Simulation summary

crystal; case; functional; mean net Bader charge of Si [e]; mean net Bader charge of Zr [e]; mean net Bader charge of Hf [e]; mean net Bader charge of O [e]
P21/c Hf0.25Zr0.75O2 with 6.25% of the cations replaced by Si; fully relaxed Zr23Hf7Si2O64 supercell, one special quasi-random structure; r2SCAN+rVV10; 3.29; 2.68; 2.73; -1.36